Computed values

tetragonal Sc2Au3Ag [No. 99] | PET-OMAD-S (machine-learned potential) | shear modulus (Hill average): 48.50 GPa | Young's modulus (Hill average): 128.3 GPa | elastic constant C11: 145.8 GPa | elastic constant C12: 117.0 GPa | elastic constant C13: 84.27 GPa | elastic constant C33: 227.3 GPa